[r²SCAN+rVV10] C7H8Br3N (space group P2_1/c): mean Bader charge (C) = 0.14 e, mean Bader charge (H) = 0.17 e, mean Bader charge (N) = -1.36 e, mean Bader charge (Br) = -0.32 e